Calculated properties

compound	symmetry	functional	ab-plane hole mass [m0]	hole mass parallel to the c-axis [m0]
KSr3RhO6	R-3c, no. 167	r²SCAN	4.3	8.1
CsNaAl2Br8	R-3, no. 148	r2SCAN+rVV10	9.5	7.0